Computed values

At the PBEsol level, Ti7CoCu8 (space group Pmm2) (+3% uniaxial strain along [001]) shows a mean atomic volume of 13.5 Å³ per atom.

At the r2SCAN level, ordered Ba0.5Sr0.5HfO3 (space group R3m) (remark: doubtful) shows a mean atomic volume of 14.1 Å³ per atom.

At the SevenNet-l3i5 (machine-learned potential) level, Ti3Ni3Ge2Si (space group Imm2) shows a mean atomic volume of 14.6 Å³ per atom.

According to vdW-DF-C09, SnTe2 (space group R-3m) (remark: doubtful: it relaxed to a cell whose proportions differ from the given one's by over 8%) has a mean atomic volume of 31.3 Å³ per atom.

At the PBEsol level, Ti6C5S (space group C2/m) (at 9 GPa) shows a mean atomic volume of 10.3 Å³ per atom.

At the PET-OMat-S (machine-learned potential) level, InAl2Sb3 (space group Imm2) shows a mean atomic volume of 32.2 Å³ per atom.

According to PBEsol, ordered CaSrSi0.5Ge0.5 (space group P-4m2) (at 4.5 GPa) has a mean atomic volume of 29.5 Å³ per atom.

At the rev-vdW-DF2 level, In2SnSe3 (space group P21/m) shows a mean atomic volume of 26.6 Å³ per atom.